DFT results

| compound | symmetry | case | method | remark | isotropic ⁷³Ge hyperfine coupling a [MHz] | axial ⁷³Ge hyperfine coupling b (A∥ = a + 2b) [MHz] |
|---|---|---|---|---|---|---|
| diamond-cubic Ge | Fd-3m | vacancy of Ge next to interstitial F, at the measured lattice, charge 0, spin 1/2, about Cs symmetry, nucleus: Ge with 3 Ge at 2.43 to 2.46 Å and 1 F at 2.80 Å, with the most spin | DFT-HSE06 | sensitive to the k-mesh; the isotropic part lacks core polarization | -193 | -22.9 |
| rutile GeO2 | P42/mnm | Rh on Ge's site, charge 0, spin 1/2, about D2h symmetry, nucleus: Ge with 6 O at 1.86 to 1.91 Å, 3.45 Å from the atom with the most spin, mean of 4 alike | r2SCAN on HSE06 geometries | the isotropic part lacks core polarization | 2.40 | -0.03 |